Simulation summary

LiCrP2S7 (C2, #5)
functional: r2SCAN+rVV10 shifted to the HSE06 gap
E_onset (direct absorption, α = 10/μm): 3.85 eV

AlF3 (P4/nmm), Cl on F's site, site 8j at 0.12 0.12 0.09, in the growth that favours it most
functional: r2SCAN with HSE06 band edges
E_form at the VBM (q = 0): 0.23 eV

K3LaNp2Te6 (C2/m)
functional: r2SCAN+rVV10
energy above the convex hull: 1 meV atom⁻¹

SrCuSbTe3 (P21/m), holes
functional: HSE06 + SOC
thermoelectric power (TEP) at room temperature with doping of 1e+21 per cubic centimetre: 27 uV/K